PBEsol + Boltzmann transport with a constant mean free path gives ZrTi2H4 (space group No. 227) (crystal structure from r2SCAN) (remark: the same calculation in r2SCAN missed its lab check; its Fermi surface is small, so slight doping could change this greatly) a low-field ordinary Hall constant at 295 K (positive if hole-like) of 3.28 ×10⁻¹⁰ m³/C. LAK + Boltzmann transport with a constant mean free path gives HfAuGa (space group No. 187) (crystal structure from r2SCAN) (remark: the same calculation in r2SCAN missed its lab check; the mean Hall coefficient's sign depends on the scattering that is assumed) an ordinary Hall coefficient R0 at 295 K in a weak field parallel to a (negative for electron-like carriers) of -20.1 ×10⁻¹⁰ m³/C, a low-field ordinary Hall coeff. (295 K, B ∥ c, n-type negative) of 23.2 ×10⁻¹⁰ m³/C and a 295 K ordinary Hall coeff. (low field, avg. over directions, − for electrons, + for holes) of -5.69 ×10⁻¹⁰ m³/C. LAK + Boltzmann transport with a constant relaxation time predicts that Mg3Pt (space group No. 194) (crystal structure from r2SCAN) (remark: the same calculation in r2SCAN missed its lab check on Hall coefficients for a constant mean free path; a component's sign depends on the scattering that is assumed) has an ordinary Hall coefficient R0 at 295 K in a weak field parallel to a (negative for electron-like carriers) of 0.891 ×10⁻¹⁰ m³/C, a low-field ordinary Hall coeff. (295 K, B ∥ c, n-type negative) of 2.52 ×10⁻¹⁰ m³/C and a 295 K ordinary Hall coeff. (low field, avg. over directions, − for electrons, + for holes) of 1.43 ×10⁻¹⁰ m³/C. r²SCAN + Boltzmann transport with a constant mean free path predicts that Zr3AlN (space group Cmcm) (r2SCAN structure, axes a < c < b) (remark: this method missed its lab check; so anisotropic that a polycrystal's value can lie far from the mean) has an ordinary Hall coefficient R0 at 295 K in a weak field parallel to a (negative for electron-like carriers) of 13.4 ×10⁻¹⁰ m³/C, an ordinary low-field Hall coefficient RH for B ∥ b at 295 K (negative for electrons) of 1.21 ×10⁻¹⁰ m³/C, a low-field ordinary Hall coeff. (295 K, B ∥ c, n-type negative) of -1.72 ×10⁻¹⁰ m³/C and a 295 K ordinary Hall coeff. (low field, avg. over directions, − for electrons, + for holes) of 4.29 ×10⁻¹⁰ m³/C. r²SCAN + Boltzmann transport with a constant relaxation time predicts that MoSi2-type Hf2Cu (space group I4/mmm) (r2SCAN structure) (remark: this method missed its lab check on Hall coefficients for a constant mean free path; a component's sign depends on the scattering that is assumed) has an ordinary Hall coefficient R0 at 295 K in a weak field parallel to a (negative for electron-like carriers) of 6.00 ×10⁻¹⁰ m³/C, a low-field ordinary Hall coeff. (295 K, B ∥ c, n-type negative) of 0.431 ×10⁻¹⁰ m³/C and a 295 K ordinary Hall coeff. (low field, avg. over directions, − for electrons, + for holes) of 4.14 ×10⁻¹⁰ m³/C. r²SCAN + Boltzmann transport with a constant relaxation time gives B11 ZrAg (crystal structure from r2SCAN) (remark: this method missed its lab check on Hall coefficients for a constant mean free path; a component's sign depends on the scattering that is assumed) an ordinary Hall coefficient R0 at 295 K in a weak field parallel to a (negative for electron-like carriers) of 1.04 ×10⁻¹⁰ m³/C, a low-field ordinary Hall coeff. (295 K, B ∥ c, n-type negative) of 1.02 ×10⁻¹⁰ m³/C and a 295 K ordinary Hall coeff. (low field, avg. over directions, − for electrons, + for holes) of 1.03 ×10⁻¹⁰ m³/C. LAK + Boltzmann transport with a constant mean free path predicts that HfGa (space group No. 57) (r2SCAN-optimized geometry, lattice parameters a > b > c) (remark: the same calculation in r2SCAN missed its lab check; so anisotropic that a polycrystal's value can lie far from the mean) has an ordinary Hall coefficient R0 at 295 K in a weak field parallel to a (negative for electron-like carriers) of -3.76 ×10⁻¹⁰ m³/C, an ordinary low-field Hall coefficient RH for B ∥ b at 295 K (negative for electrons) of -1.08 ×10⁻¹⁰ m³/C, a low-field ordinary Hall coeff. (295 K, B ∥ c, n-type negative) of -9.60 ×10⁻¹⁰ m³/C and a 295 K ordinary Hall coeff. (low field, avg. over directions, − for electrons, + for holes) of -4.81 ×10⁻¹⁰ m³/C. r²SCAN+SOC + Boltzmann transport with a constant mean free path predicts that SrPdCd2 (space group Cmcm) (r2SCAN structure, axes a < c < b) (remark: the same calculation in r2SCAN missed its lab check; the mean Hall coefficient's sign depends on the scattering that is assumed; so anisotropic that a polycrystal's value can lie far from the mean) has an ordinary Hall coefficient R0 at 295 K in a weak field parallel to a (negative for electron-like carriers) of -0.951 ×10⁻¹⁰ m³/C, an ordinary low-field Hall coefficient RH for B ∥ b at 295 K (negative for electrons) of -0.555 ×10⁻¹⁰ m³/C, a low-field ordinary Hall coeff. (295 K, B ∥ c, n-type negative) of 1.53 ×10⁻¹⁰ m³/C and a 295 K ordinary Hall coeff. (low field, avg. over directions, − for electrons, + for holes) of 0.009 ×10⁻¹⁰ m³/C. HSE06 + Boltzmann transport with a constant relaxation time predicts that Sc3Ni4Si4 (space group No. 71) (r²SCAN geometry, a < b < c setting) (remark: the same calculation in r2SCAN missed its lab check on Hall coefficients for a constant mean free path; a component's sign depends on the scattering that is assumed) has an ordinary Hall coefficient R0 at 295 K in a weak field parallel to a (negative for electron-like carriers) of 7.04 ×10⁻¹⁰ m³/C, an ordinary low-field Hall coefficient RH for B ∥ b at 295 K (negative for electrons) of 2.96 ×10⁻¹⁰ m³/C, a low-field ordinary Hall coeff. (295 K, B ∥ c, n-type negative) of 3.63 ×10⁻¹⁰ m³/C and a 295 K ordinary Hall coeff. (low field, avg. over directions, − for electrons, + for holes) of 4.54 ×10⁻¹⁰ m³/C. HSE06 + Boltzmann transport with a constant relaxation time gives Ca2Pt2Cd (space group Immm) (r2SCAN structure, axes a < b < c) (remark: the same calculation in r2SCAN missed its lab check on Hall coefficients for a constant mean free path) an ordinary Hall coefficient R0 at 295 K in a weak field parallel to a (negative for electron-like carriers) of -1.24 ×10⁻¹⁰ m³/C, an ordinary low-field Hall coefficient RH for B ∥ b at 295 K (negative for electrons) of -1.48 ×10⁻¹⁰ m³/C, a low-field ordinary Hall coeff. (295 K, B ∥ c, n-type negative) of -1.21 ×10⁻¹⁰ m³/C and a 295 K ordinary Hall coeff. (low field, avg. over directions, − for electrons, + for holes) of -1.31 ×10⁻¹⁰ m³/C. PBEsol + Boltzmann transport with a constant mean free path predicts that Mg3Hg (space group P63/mmc) (r2SCAN structure) (remark: the same calculation in r2SCAN missed its lab check; a component's sign depends on the scattering that is assumed) has an ordinary Hall coefficient R0 at 295 K in a weak field parallel to a (negative for electron-like carriers) of -4.71 ×10⁻¹⁰ m³/C, a low-field ordinary Hall coeff. (295 K, B ∥ c, n-type negative) of -0.916 ×10⁻¹⁰ m³/C and a 295 K ordinary Hall coeff. (low field, avg. over directions, − for electrons, + for holes) of -3.45 ×10⁻¹⁰ m³/C. r²SCAN+SOC + Boltzmann transport with a constant relaxation time gives Ta6Zn7 (space group R-3m) (r2SCAN structure) (remark: the same calculation in r2SCAN missed its lab check on Hall coefficients for a constant mean free path) an ordinary Hall coefficient R0 at 295 K in a weak field parallel to a (negative for electron-like carriers) of 8.19 ×10⁻¹⁰ m³/C, a low-field ordinary Hall coeff. (295 K, B ∥ c, n-type negative) of -22.8 ×10⁻¹⁰ m³/C and a 295 K ordinary Hall coeff. (low field, avg. over directions, − for electrons, + for holes) of -2.13 ×10⁻¹⁰ m³/C. LAK + Boltzmann transport with a constant mean free path predicts that LaNi2Sn2 (space group No. 129) (crystal structure from r2SCAN) (remark: the same calculation in r2SCAN missed its lab check) has an ordinary Hall coefficient R0 at 295 K in a weak field parallel to a (negative for electron-like carriers) of 1.43 ×10⁻¹⁰ m³/C, a low-field ordinary Hall coeff. (295 K, B ∥ c, n-type negative) of -0.151 ×10⁻¹⁰ m³/C and a 295 K ordinary Hall coeff. (low field, avg. over directions, − for electrons, + for holes) of 0.904 ×10⁻¹⁰ m³/C. r²SCAN + Boltzmann transport with a constant mean free path gives Zr3Cu4Si4 (space group No. 71) (r²SCAN geometry, a < b < c setting) (remark: this method missed its lab check) an ordinary Hall coefficient R0 at 295 K in a weak field parallel to a (negative for electron-like carriers) of -1.50 ×10⁻¹⁰ m³/C, an ordinary low-field Hall coefficient RH for B ∥ b at 295 K (negative for electrons) of 3.11 ×10⁻¹⁰ m³/C, a low-field ordinary Hall coeff. (295 K, B ∥ c, n-type negative) of 6.04 ×10⁻¹⁰ m³/C and a 295 K ordinary Hall coeff. (low field, avg. over directions, − for electrons, + for holes) of 2.55 ×10⁻¹⁰ m³/C. LAK + Boltzmann transport with a constant relaxation time gives A15 Mo3Sn (crystal structure from r2SCAN) (remark: the same calculation in r2SCAN missed its lab check on Hall coefficients for a constant mean free path; the mean Hall coefficient's sign depends on the scattering that is assumed) a low-field ordinary Hall constant at 295 K (positive if hole-like) of 0.833 ×10⁻¹⁰ m³/C. HSE06 + Boltzmann transport with a constant mean free path predicts that Lu4Ni13C4 (space group No. 65) (structure optimized with r2SCAN, axes chosen so that b > a > c) (remark: the same calculation in r2SCAN missed its lab check; a component's sign depends on the scattering that is assumed) has an ordinary Hall coefficient R0 at 295 K in a weak field parallel to a (negative for electron-like carriers) of -1.16 ×10⁻¹⁰ m³/C, an ordinary low-field Hall coefficient RH for B ∥ b at 295 K (negative for electrons) of 3.78 ×10⁻¹⁰ m³/C, a low-field ordinary Hall coeff. (295 K, B ∥ c, n-type negative) of -0.973 ×10⁻¹⁰ m³/C and a 295 K ordinary Hall coeff. (low field, avg. over directions, − for electrons, + for holes) of 0.548 ×10⁻¹⁰ m³/C. LAK + Boltzmann transport with a constant mean free path predicts that LuIrGe (space group No. 62) (r2SCAN cell and atomic positions, with c > a > b) (remark: the same calculation in r2SCAN missed its lab check; the mean Hall coefficient's sign depends on the scattering that is assumed) has an ordinary Hall coefficient R0 at 295 K in a weak field parallel to a (negative for electron-like carriers) of 7.71 ×10⁻¹⁰ m³/C, an ordinary low-field Hall coefficient RH for B ∥ b at 295 K (negative for electrons) of 2.10 ×10⁻¹⁰ m³/C, a low-field ordinary Hall coeff. (295 K, B ∥ c, n-type negative) of -13.8 ×10⁻¹⁰ m³/C and a 295 K ordinary Hall coeff. (low field, avg. over directions, − for electrons, + for holes) of -1.34 ×10⁻¹⁰ m³/C. HSE06 + Boltzmann transport with a constant mean free path gives Rh3InPbS2 (space group R-3m) (r2SCAN structure) (remark: the same calculation in r2SCAN missed its lab check; a component's sign depends on the scattering that is assumed; so anisotropic that a polycrystal's value can lie far from the mean) an ordinary Hall coefficient R0 at 295 K in a weak field parallel to a (negative for electron-like carriers) of 1.76 ×10⁻¹⁰ m³/C, a low-field ordinary Hall coeff. (295 K, B ∥ c, n-type negative) of -26.8 ×10⁻¹⁰ m³/C and a 295 K ordinary Hall coeff. (low field, avg. over directions, − for electrons, + for holes) of -7.76 ×10⁻¹⁰ m³/C. r²SCAN + Boltzmann transport with a constant mean free path gives π-Mg3FeAl9Si5 (crystal structure from r2SCAN) (remark: this method missed its lab check) an ordinary Hall coefficient R0 at 295 K in a weak field parallel to a (negative for electron-like carriers) of 5.96 ×10⁻¹⁰ m³/C, a low-field ordinary Hall coeff. (295 K, B ∥ c, n-type negative) of -5.01 ×10⁻¹⁰ m³/C and a 295 K ordinary Hall coeff. (low field, avg. over directions, − for electrons, + for holes) of 2.30 ×10⁻¹⁰ m³/C. r²SCAN + Boltzmann transport with a constant mean free path predicts that PtPb (space group P63/mmc) (r2SCAN structure) (remark: this method missed its lab check; the mean Hall coefficient's sign depends on the scattering that is assumed) has an ordinary Hall coefficient R0 at 295 K in a weak field parallel to a (negative for electron-like carriers) of -0.477 ×10⁻¹⁰ m³/C, a low-field ordinary Hall coeff. (295 K, B ∥ c, n-type negative) of -0.745 ×10⁻¹⁰ m³/C and a 295 K ordinary Hall coeff. (low field, avg. over directions, − for electrons, + for holes) of -0.566 ×10⁻¹⁰ m³/C. LAK + Boltzmann transport with a constant mean free path gives NbGe2 (space group No. 180) (crystal structure from r2SCAN) (remark: the same calculation in r2SCAN missed its lab check) an ordinary Hall coefficient R0 at 295 K in a weak field parallel to a (negative for electron-like carriers) of 2.42 ×10⁻¹⁰ m³/C, a low-field ordinary Hall coeff. (295 K, B ∥ c, n-type negative) of 2.09 ×10⁻¹⁰ m³/C and a 295 K ordinary Hall coeff. (low field, avg. over directions, − for electrons, + for holes) of 2.31 ×10⁻¹⁰ m³/C. PBEsol + Boltzmann transport with a constant mean free path predicts that BaNi2P4 (space group Immm) (r2SCAN structure, axes a < b < c) (remark: the same calculation in r2SCAN missed its lab check) has an ordinary Hall coefficient R0 at 295 K in a weak field parallel to a (negative for electron-like carriers) of 3.01 ×10⁻¹⁰ m³/C, an ordinary low-field Hall coefficient RH for B ∥ b at 295 K (negative for electrons) of 6.56 ×10⁻¹⁰ m³/C, a low-field ordinary Hall coeff. (295 K, B ∥ c, n-type negative) of 1.76 ×10⁻¹⁰ m³/C and a 295 K ordinary Hall coeff. (low field, avg. over directions, − for electrons, + for holes) of 3.78 ×10⁻¹⁰ m³/C. HSE06 + Boltzmann transport with a constant mean free path gives fcc Li (crystal structure from r2SCAN) (remark: the same calculation in r2SCAN missed its lab check) a low-field ordinary Hall constant at 295 K (positive if hole-like) of -1.25 ×10⁻¹⁰ m³/C. HSE06 + Boltzmann transport with a constant mean free path gives Zr7P4 (space group C2/m) (r2SCAN structure, axes b < c < a) (remark: the same calculation in r2SCAN missed its lab check; the mean Hall coefficient's sign depends on the scattering that is assumed; so anisotropic that a polycrystal's value can lie far from the mean) a 295 K ordinary Hall coeff. (low field, avg. over directions, − for electrons, + for holes) of -1.64 ×10⁻¹⁰ m³/C. HSE06 + Boltzmann transport with a constant mean free path predicts that ScPt2Si (space group No. 63) (r²SCAN geometry, a < c < b setting) (remark: the same calculation in r2SCAN missed its lab check; a component's sign depends on the scattering that is assumed; so anisotropic that a polycrystal's value can lie far from the mean) has an ordinary Hall coefficient R0 at 295 K in a weak field parallel to a (negative for electron-like carriers) of -2.56 ×10⁻¹⁰ m³/C, an ordinary low-field Hall coefficient RH for B ∥ b at 295 K (negative for electrons) of 1.50 ×10⁻¹⁰ m³/C, a low-field ordinary Hall coeff. (295 K, B ∥ c, n-type negative) of 2.68 ×10⁻¹⁰ m³/C and a 295 K ordinary Hall coeff. (low field, avg. over directions, − for electrons, + for holes) of 0.541 ×10⁻¹⁰ m³/C. r²SCAN+SOC + Boltzmann transport with a constant relaxation time predicts that Nb4NiSi (space group No. 124) (crystal structure from r2SCAN) (remark: the same calculation in r2SCAN missed its lab check on Hall coefficients for a constant mean free path; so anisotropic that a polycrystal's value can lie far from the mean) has an ordinary Hall coefficient R0 at 295 K in a weak field parallel to a (negative for electron-like carriers) of 1.88 ×10⁻¹⁰ m³/C, a low-field ordinary Hall coeff. (295 K, B ∥ c, n-type negative) of 2.41 ×10⁻¹⁰ m³/C and a 295 K ordinary Hall coeff. (low field, avg. over directions, − for electrons, + for holes) of 2.06 ×10⁻¹⁰ m³/C. PBEsol + Boltzmann transport with a constant relaxation time predicts that LaI2 (space group No. 139) (crystal structure from r2SCAN) (remark: the same calculation in r2SCAN missed its lab check on Hall coefficients for a constant mean free path; without dispersion, so weakly bound layers or chains may lie too far apart; the mean Hall coefficient's sign depends on the scattering that is assumed; so anisotropic that a polycrystal's value can lie far from the mean; numerically unsure, as it hardly conducts in one direction) has an ordinary Hall coefficient R0 at 295 K in a weak field parallel to a (negative for electron-like carriers) of -5.05 ×10⁻¹⁰ m³/C, a low-field ordinary Hall coeff. (295 K, B ∥ c, n-type negative) of 6.17 ×10⁻¹⁰ m³/C and a 295 K ordinary Hall coeff. (low field, avg. over directions, − for electrons, + for holes) of -1.31 ×10⁻¹⁰ m³/C. HSE06 + Boltzmann transport with a constant mean free path gives K2Cu5Te5 (space group Cmcm) (r2SCAN structure, axes a < b < c) (remark: the same calculation in r2SCAN missed its lab check; without dispersion, so weakly bound layers or chains may lie too far apart; a component's sign depends on the scattering that is assumed; may not be converged; so anisotropic that a polycrystal's value can lie far from the mean; numerically unsure, as it hardly conducts in one direction) an ordinary Hall coefficient R0 at 295 K in a weak field parallel to a (negative for electron-like carriers) of 33.5 ×10⁻¹⁰ m³/C, an ordinary low-field Hall coefficient RH for B ∥ b at 295 K (negative for electrons) of 27.5 ×10⁻¹⁰ m³/C, a low-field ordinary Hall coeff. (295 K, B ∥ c, n-type negative) of -0.155 ×10⁻¹⁰ m³/C and a 295 K ordinary Hall coeff. (low field, avg. over directions, − for electrons, + for holes) of 20.3 ×10⁻¹⁰ m³/C. LAK + Boltzmann transport with a constant mean free path gives BaPt (space group P63/mmc) (r2SCAN structure) (remark: the same calculation in r2SCAN missed its lab check; a component's sign depends on the scattering that is assumed) an ordinary Hall coefficient R0 at 295 K in a weak field parallel to a (negative for electron-like carriers) of -3.32 ×10⁻¹⁰ m³/C, a low-field ordinary Hall coeff. (295 K, B ∥ c, n-type negative) of 10.9 ×10⁻¹⁰ m³/C and a 295 K ordinary Hall coeff. (low field, avg. over directions, − for electrons, + for holes) of 1.41 ×10⁻¹⁰ m³/C. HSE06 + Boltzmann transport with a constant mean free path gives LuNiC2 (space group Amm2) (r2SCAN structure, axes a < b < c) (remark: the same calculation in r2SCAN missed its lab check; the lattice has imaginary phonons at 295 K in one or more functionals; a component's sign depends on the scattering that is assumed; so anisotropic that a polycrystal's value can lie far from the mean) an ordinary Hall coefficient R0 at 295 K in a weak field parallel to a (negative for electron-like carriers) of 39.8 ×10⁻¹⁰ m³/C, an ordinary low-field Hall coefficient RH for B ∥ b at 295 K (negative for electrons) of -2.97 ×10⁻¹⁰ m³/C, a low-field ordinary Hall coeff. (295 K, B ∥ c, n-type negative) of -1.01 ×10⁻¹⁰ m³/C and a 295 K ordinary Hall coeff. (low field, avg. over directions, − for electrons, + for holes) of 11.9 ×10⁻¹⁰ m³/C. r²SCAN+SOC + Boltzmann transport with a constant mean free path gives CaPtGe (space group No. 62) (r2SCAN cell and atomic positions, with c > a > b) (remark: the same calculation in r2SCAN missed its lab check; a component's sign depends on the scattering that is assumed) an ordinary Hall coefficient R0 at 295 K in a weak field parallel to a (negative for electron-like carriers) of 4.81 ×10⁻¹⁰ m³/C, an ordinary low-field Hall coefficient RH for B ∥ b at 295 K (negative for electrons) of -0.506 ×10⁻¹⁰ m³/C, a low-field ordinary Hall coeff. (295 K, B ∥ c, n-type negative) of -3.25 ×10⁻¹⁰ m³/C and a 295 K ordinary Hall coeff. (low field, avg. over directions, − for electrons, + for holes) of 0.352 ×10⁻¹⁰ m³/C. LAK + Boltzmann transport with a constant mean free path gives BaCuAs (space group No. 194) (crystal structure from r2SCAN) (remark: the same calculation in r2SCAN missed its lab check; without dispersion, so weakly bound layers or chains may lie too far apart; its Fermi surface is small, so slight doping could change this greatly; it has a gap, or nearly one, in some functional, so may be no metal; the mean Hall coefficient's sign depends on the scattering that is assumed; so anisotropic that a polycrystal's value can lie far from the mean) an ordinary Hall coefficient R0 at 295 K in a weak field parallel to a (negative for electron-like carriers) of -228 ×10⁻¹⁰ m³/C, a low-field ordinary Hall coeff. (295 K, B ∥ c, n-type negative) of 231 ×10⁻¹⁰ m³/C and a 295 K ordinary Hall coeff. (low field, avg. over directions, − for electrons, + for holes) of -75.1 ×10⁻¹⁰ m³/C.